DFT results

We ran DFT (PBEsol) on Sc₂AlN₃ (100) (space group Cmc2₁, orthorhombic) (t_film = 10.6 Å) and found that its ionisation energy is 2.77 eV.